We ran PBEsol+D3(BJ) on CaBa3Te3Se (space group Amm2) (remark: doubtful: it includes the strain energy of another functional's geometry) and found that its mixing enthalpy with respect to Cmmm Ba3CaSe4 and Cmmm Ba3CaTe4 is 21.80 meV per atom.